Calculated properties

| crystal | space group | theory | result |
|---|---|---|---|
| Pd₄Sr₂Ge₃Sb | P-4m2 | DFT (r2SCAN) | bulk modulus B0 90 GPa |
| MnO₂ | Fd-3m | r2SCAN+U | mean local plus induced spin moment per Mn atom 3 Bohr magnetons |